{"compound": "a-InGaZnO (In:Ga:Zn = 2:1:2)", "system": "H atom (of a hydroxyl; nearest O at 1.004 and 1.64 Å; its O has Ga at 1.96 Å (which has 5 O), In at 2.26 Å (6 O), In at 2.26 Å (6 O)) at interstitial H (charge +1; as a hydroxyl; nearest metals Ga at 2.5 Å, Ga at 2.5 Å, Zn at 2.6 Å, In at 2.7 Å and In at 2.7 Å)", "method": "LAK on r²SCAN geometries", "remark": "such values missed their lab check, which had only other elements; a learned potential made the glass; includes a lasting rearrangement of the glass", "nuclear quadrupole coupling constant C_Q of ²H [MHz]": 0.181, "η (EFG)": 0.04}